Computed values

| crystal | case | functional | integrated spin density summed over all Mn sites [electrons] | integrated spin density summed over all O sites [electrons] | integrated spin density summed over all Zr sites [electrons] |
|---|---|---|---|---|---|
| monoclinic ZrO2 | Mn_Zr, charge state -2, total spin 5/2, approximate point group C1 | r2SCAN on HSE06 geometries | 4.61 | 0.32 | 0.07 |